Calculations on MgCdSeS (P3m1) with G₀W₀@r2SCAN (with r2SCAN's spin-orbit coupling added) yield a calculated spin-orbit-corrected G0W0 minimum direct gap of 2.80 eV and a calculated difference between the direct and fundamental band gaps (G0W0+SOC) of 0.00 eV.
Calculations on Sr2Sn (Pnma) with G₀W₀@r2SCAN (with r2SCAN's spin-orbit coupling added) yield a calculated spin-orbit-corrected G0W0 minimum direct gap of 0.73 eV and a calculated difference between the direct and fundamental band gaps (G0W0+SOC) of 0.00 eV.
With G₀W₀@r2SCAN (with r2SCAN's spin-orbit coupling added), we obtain for Al2TeSe (P-6m2) a calculated spin-orbit-corrected G0W0 minimum direct gap of 2.39 eV and a calculated difference between the direct and fundamental band gaps (G0W0+SOC) of 0.40 eV.
Calculations on Sc₂Ge₂O₇ (scandium pyrogermanate) (P2₁/c) with G₀W₀@r2SCAN (with r2SCAN's spin-orbit coupling added) yield a calculated spin-orbit-corrected G0W0 minimum direct gap of 6.97 eV and a calculated difference between the direct and fundamental band gaps (G0W0+SOC) of 0.00 eV.
Calculations on wurtzite beryllium telluride (P6₃mc) with G₀W₀@r2SCAN (with r2SCAN's spin-orbit coupling added) yield a calculated spin-orbit-corrected G0W0 minimum direct gap of 3.86 eV and a calculated difference between the direct and fundamental band gaps (G0W0+SOC) of 0.92 eV.
With G₀W₀@r2SCAN (with r2SCAN's spin-orbit coupling added), we obtain for Bi₄Nb₂O₁₁ (P-1) a calculated spin-orbit-corrected G0W0 minimum direct gap of 3.73 eV and a calculated difference between the direct and fundamental band gaps (G0W0+SOC) of 0.01 eV.
Calculations on antiperovskite Ca₃BiN with G₀W₀@r2SCAN (with r2SCAN's spin-orbit coupling added) yield a calculated spin-orbit-corrected G0W0 minimum direct gap of 1.07 eV and a calculated difference between the direct and fundamental band gaps (G0W0+SOC) of 0.00 eV.
With G₀W₀@r2SCAN (with r2SCAN's spin-orbit coupling added), we obtain for HgCdSeS (R3m) a calculated spin-orbit-corrected G0W0 minimum direct gap of 0.59 eV and a calculated difference between the direct and fundamental band gaps (G0W0+SOC) of 0.00 eV.
With G₀W₀@r2SCAN (with r2SCAN's spin-orbit coupling added), we obtain for InAlO₂ (Ima2) a calculated spin-orbit-corrected G0W0 minimum direct gap of 2.47 eV and a calculated difference between the direct and fundamental band gaps (G0W0+SOC) of 0.42 eV.
Calculations on monoclinic GaAlO₃ (C2/m) with G₀W₀@r2SCAN (with r2SCAN's spin-orbit coupling added) yield a calculated spin-orbit-corrected G0W0 minimum direct gap of 6.35 eV and a calculated difference between the direct and fundamental band gaps (G0W0+SOC) of 0.13 eV.
With G₀W₀@r2SCAN (with r2SCAN's spin-orbit coupling added), we obtain for monoclinic indium vanadate (C2/m) a calculated spin-orbit-corrected G0W0 minimum direct gap of 5.51 eV and a calculated difference between the direct and fundamental band gaps (G0W0+SOC) of 0.09 eV.
Calculations on Y₂Te₃ (yttrium(III) telluride) (Fddd) with G₀W₀@r2SCAN (with r2SCAN's spin-orbit coupling added) yield a calculated spin-orbit-corrected G0W0 minimum direct gap of 1.50 eV and a calculated difference between the direct and fundamental band gaps (G0W0+SOC) of 0.01 eV.
With G₀W₀@r2SCAN (with r2SCAN's spin-orbit coupling added), we obtain for BiWSbO₆ (C2) a calculated spin-orbit-corrected G0W0 minimum direct gap of 3.82 eV and a calculated difference between the direct and fundamental band gaps (G0W0+SOC) of 0.24 eV.
With G₀W₀@r2SCAN (with r2SCAN's spin-orbit coupling added), we obtain for SrNb₂O₆ (strontium metaniobate) (Pnma) a calculated spin-orbit-corrected G0W0 minimum direct gap of 4.77 eV and a calculated difference between the direct and fundamental band gaps (G0W0+SOC) of 0.00 eV.
With G₀W₀@r2SCAN (with r2SCAN's spin-orbit coupling added), we obtain for Ba₅Sb₂O₂ (Ima2) a calculated spin-orbit-corrected G0W0 minimum direct gap of 1.95 eV and a calculated difference between the direct and fundamental band gaps (G0W0+SOC) of 0.07 eV.
With G₀W₀@r2SCAN (with r2SCAN's spin-orbit coupling added), we obtain for Mg₂HgCdSe₄ (I-42m) a calculated spin-orbit-corrected G0W0 minimum direct gap of 2.28 eV and a calculated difference between the direct and fundamental band gaps (G0W0+SOC) of 0.00 eV.